DFT results

RbCaAs (P4/nmm, no. 129); derived from G0W0 with the Wannier-Mott model (from r2SCAN); calculated absolute difference between the optical band gap and 3.1 eV: 0.71 eV